BaCdSnH2 in P3m1, neutral Sn vacancy, 40-atom cell; r²SCAN; density of states within about 0.4 eV of the Fermi energy 0.082 states/eV per atom
Mn<sub>4</sub>Si<sub>3</sub>Ge in R3, As<sub>Si</sub> defect, 8.33% As; GGA-PBEsol; density of states within about 0.4 eV of the Fermi energy 0.789 states/eV per atom; total spin moment per cell 14.68 μ_B; largest atomic spin magnetic moment 1.121 μ_B
W<sub>4</sub>Ge<sub>3</sub>Si<sub>5</sub> in Amm2, Si<sub>W</sub>[0] defect (next to 2 Ge and 8 Si), 24-atom cell; r2SCAN+SOC; density of states within about 0.4 eV of the Fermi energy 0.245 states/eV per atom
Hf<sub>3</sub>TiC<sub>4</sub> in R-3m, V<sub>Hf</sub>[0] defect (site 2 of 2), 32-atom cell; GGA-PBE; density of states within about 0.4 eV of the Fermi energy 0.286 states/eV per atom